| crystal | symmetry | system | method | remark | result |
|---|---|---|---|---|---|
| (001) orthorhombic BaRhIn2 surface | Cmcm, No. 63 | 4.0 Å slab | DFT-PBEsol | - | calculated band-gap energy 0.00 eV |
| (001) orthorhombic YAl surface | Cmcm, No. 63 | 8.8 Å slab | DFT-r2SCAN | doubtful: it includes the strain energy of another functional's geometry | surface energy per unit area 1.19 J m-2 |
| monoclinic In7As5Sb2 | C2/m, No. 12 | - | rev-vdW-DF2 | - | density of states within about 0.4 eV of the Fermi energy 0.516 states/eV per atom |
| Hf2ZrS3Se3 | P31m | sheet, 1 layer | rVV10 | - | energy of cleavage 0.37 J m-2 |
| (110) tetragonal RbKCdO2 surface | I4mm, No. 107 | 11.3 Å slab | WC | - | ionization potential (IP) 3.64 eV |
| Sr3Pd4Bi2Sb2 | P-3m1 | - | DFT-r2SCAN | - | lattice constant a 4.793 Å; c 14.22 Å |
| (10-10) hexagonal Hf2Fe3Sn surface | P6_3/mmc, No. 194 | 4.4 Å slab | DFT-r2SCAN | - | electron work function 3.86 eV |
| orthorhombic Ca2Mg2CuSe5 | Imm2, No. 44 | - | DFT-r2SCAN | - | cell volume per atom 22.2 Å³ per atom |
| monoclinic W2Mo3S6Se4 | Cm, No. 8 | isolated sheet, 2 monolayers | rVV10 | - | electron affinity (EA) 4.20 eV |
| hexagonal Ca5Ir3S6O6 | P-62m, No. 189 | - | DFT-PBEsol | - | crystal density 5.250 g/cm3; ⟨dNN⟩ 2.239 Å; lattice constant a 10.84 Å; c 3.312 Å; average distance from O to the nearest atom 2.056 Å; average distance from S to the nearest atom 2.334 Å |
| KZnP | - | (11-20) film, about 8 Å thick, with Rb for the outermost K | N12-SX | - | calculated minimum vertical band gap 2.106 eV |
| ZrWCoSi2 | I-4m2 | - | vdW-DF-cx | - | density of states within about 0.4 eV of the Fermi energy 0.900 states/eV per atom; near-EF spin polarization -16.42 %; largest single-site spin moment (m_max) 0.738 μB |